Computed values

CoMoP (Pnma), V_Mo[0], 24-atom cell | r²SCAN | electronic DOS in a window of about ±0.4 eV centered on the Fermi energy: 0.675 states/eV per atom
FeMn₂Ge₃ (Cmmm) | LDA | electronic DOS in a window of about ±0.4 eV centered on the Fermi energy: 0.530 states/eV per atom | near-E_F spin polarization: -26.71 % | largest atomic spin magnetic moment: 2.261 Bohr magnetons
MoTi₂Ba₃O₉ (P3̄m1), V_Ba[0] (site 1 of 2), 30-atom cell | r2SCAN+rVV10 | electronic DOS in a window of about ±0.4 eV centered on the Fermi energy: 0.242 states/eV per atom
Fe4AlSi3 (P4/mmm), Sn substituting for Al, 1 in 4 | HISS | electronic DOS in a window of about ±0.4 eV centered on the Fermi energy: 0.120 states/eV per atom
infinite-layer CuSrO₂, Rh_Sr, 1 in 8 | r²SCAN | electronic DOS in a window of about ±0.4 eV centered on the Fermi energy: 0.219 states/eV per atom
AlNb₂C MAX phase, Cd_Al, 12.5% Cd | r²SCAN | electronic DOS in a window of about ±0.4 eV centered on the Fermi energy: 0.364 states/eV per atom
NiNbSi (Pnma) | r²SCAN | electronic DOS in a window of about ±0.4 eV centered on the Fermi energy: 0.584 states/eV per atom
Co3NiGe8 (C2) | GGA-PBEsol | electronic DOS in a window of about ±0.4 eV centered on the Fermi energy: 0.331 states/eV per atom
Pt6AgAu3Cu4 (P1) | HSE06 | electronic DOS in a window of about ±0.4 eV centered on the Fermi energy: 0.372 states/eV per atom
BiPd₃Ca (Imma), Bi_Ca[0], 30-atom cell | HSE06 | electronic DOS in a window of about ±0.4 eV centered on the Fermi energy: 0.312 states/eV per atom
Al₄CuPtEu₂ (Pm) | GGA-PBEsol | electronic DOS in a window of about ±0.4 eV centered on the Fermi energy: 2.046 states/eV per atom | near-E_F spin polarization: 77.18 % | largest atomic spin magnetic moment: 6.723 Bohr magnetons
RuCo4Rh4 (Cm) | r²SCAN | electronic DOS in a window of about ±0.4 eV centered on the Fermi energy: 1.193 states/eV per atom | near-E_F spin polarization: -18.61 % | largest atomic spin magnetic moment: 2.012 Bohr magnetons
In₆Se₃S₂ (C2/m), V_In[0] (next to 3 S), 33-atom cell | r²SCAN (remark: doubtful) | electronic DOS in a window of about ±0.4 eV centered on the Fermi energy: 0.166 states/eV per atom
Fe3PtN (Pm-3m) | GGA-PBEsol | electronic DOS in a window of about ±0.4 eV centered on the Fermi energy: 0.926 states/eV per atom | near-E_F spin polarization: -48.40 % | Voigt–Reuss–Hill shear modulus: 112.8 GPa | polycrystalline Young's modulus (Hill): 292.8 GPa | C11: 416.1 GPa | C12: 154.6 GPa
VWTa₂S₈ (Pmm2) | GGA-PBEsol | electronic DOS in a window of about ±0.4 eV centered on the Fermi energy: 0.445 states/eV per atom | near-E_F spin polarization: -8.65 % | largest atomic spin magnetic moment: 1.319 Bohr magnetons
ZnNiPtHf (F4̄3m) | r2SCAN+SOC | electronic DOS in a window of about ±0.4 eV centered on the Fermi energy: 0.561 states/eV per atom
1T-TiS₂, W_Ti, 1 in 9 | rVV10 | electronic DOS in a window of about ±0.4 eV centered on the Fermi energy: 0.402 states/eV per atom
Pd₅Mn₂Mg (I4/mmm), V_Pd[0] (next to 2 Mg, 4 Mn and 6 Pd), 32-atom cell | HSE06 | electronic DOS in a window of about ±0.4 eV centered on the Fermi energy: 0.229 states/eV per atom | total spin moment per cell: 0.088 Bohr magnetons | largest atomic spin magnetic moment: 4.455 Bohr magnetons
PdCo₂Si₂ (P4/mbm), Ge_Si, 1 in 12 | GGA-PBEsol | electronic DOS in a window of about ±0.4 eV centered on the Fermi energy: 0.551 states/eV per atom
ZnNi₆Ru (P4/mmm) | r2SCAN+rVV10 | electronic DOS in a window of about ±0.4 eV centered on the Fermi energy: 1.325 states/eV per atom
NbSe2 (P63/mmc), Br substituting for Se (site 2 of 2), 1 in 32 | r²SCAN (remark: doubtful: the cells may differ in a second way, such as a distortion that only some of them made, so their differences needn't come from the stated change) | electronic DOS in a window of about ±0.4 eV centered on the Fermi energy: 0.534 states/eV per atom
La2Au3Cu (Pmm2), neutral Cu-on-Au antisite (next to 3 Au), 24-atom cell | HSE06 | electronic DOS in a window of about ±0.4 eV centered on the Fermi energy: 0.568 states/eV per atom
VTaGe (Pnma) | HSE06 | electronic DOS in a window of about ±0.4 eV centered on the Fermi energy: 0.303 states/eV per atom
Zr3Zn3N (Fd-3m), Li substituting for Zn (6-fold site), 1 in 12 | HSE06 | electronic DOS in a window of about ±0.4 eV centered on the Fermi energy: 0.573 states/eV per atom
CrTi₄CN₄ (R3̄m), Hᵢ[0], 40-atom cell | r²SCAN | electronic DOS in a window of about ±0.4 eV centered on the Fermi energy: 0.353 states/eV per atom | near-E_F spin polarization: -9.31 % | total spin moment per cell: 8.572 Bohr magnetons | largest atomic spin magnetic moment: 2.360 Bohr magnetons
W₃TaS₃Se₅ (P1), Bi_W (next to 1 S and 5 Se), 1 in 6 | MS-B86bl | electronic DOS in a window of about ±0.4 eV centered on the Fermi energy: 0.434 states/eV per atom
BiIn₂Te (R3̄m) | r²SCAN | electronic DOS in a window of about ±0.4 eV centered on the Fermi energy: 0.393 states/eV per atom
Al₃Cu₃Ir₂ (P3m1), V_Cu[0] (next to 4 Al, 3 Cu and 4 Ir), 32-atom cell | LDA | electronic DOS in a window of about ±0.4 eV centered on the Fermi energy: 0.380 states/eV per atom
AlInPSb (P3m1) | optB88-vdW | electronic DOS in a window of about ±0.4 eV centered on the Fermi energy: 0.114 states/eV per atom
Cu₆CaSi₂ (P4/mmm), Sb_Si, 1 in 8 | HSE06 | electronic DOS in a window of about ±0.4 eV centered on the Fermi energy: 0.230 states/eV per atom
WMoSi2 (P4mm), neutral Mo vacancy, 32-atom cell | r²SCAN | electronic DOS in a window of about ±0.4 eV centered on the Fermi energy: 0.350 states/eV per atom
AlZn₃Zr₄ (P4/mmm), Bᵢ[0], 32-atom cell | HSE06 | electronic DOS in a window of about ±0.4 eV centered on the Fermi energy: 0.474 states/eV per atom